{"formula": "MnNi7As2", "sg": "I4/mmm, no. 139", "xc": "r2SCAN", "bulk modulus B [GPa]": 169}
{"formula": "BiAuF8", "sg": "P2_1/m, no. 11", "xc": "r2SCAN+rVV10", "bulk modulus B [GPa]": 39}
{"formula": "Ag3In", "sg": "I4/mmm", "xc": "r2SCAN", "bulk modulus B [GPa]": 92}
{"formula": "Sc2FeZn3", "sg": "R-3m, no. 166", "xc": "r2SCAN", "bulk modulus B [GPa]": 94}
{"formula": "LaAu5Ga2Sn", "sg": "P4/mmm", "xc": "r2SCAN", "bulk modulus B [GPa]": 99}
{"formula": "FeCrF6", "sg": "R-3", "xc": "r2SCAN+U", "bulk modulus B [GPa]": 36}
{"formula": "Sr2PdZn7", "sg": "P-4m2, no. 115", "xc": "r2SCAN", "bulk modulus B [GPa]": 60}
{"formula": "TiRuIrPt", "sg": "Pmmm", "xc": "r2SCAN", "bulk modulus B [GPa]": 287}